With PET-OMat-S (machine-learned potential), we obtain for orthorhombic YRu2GaC in Cmcm, orthorhombic a V/N of 15.9 Å³/atom.